Formula	Symmetry	Functional	Lattice constant a [angstrom]	b lattice parameter [angstrom]	Unit cell dimension c [angstrom]
Hf2TaNbC4	P2/m	DFT-PBEsol	5.529	3.190	5.546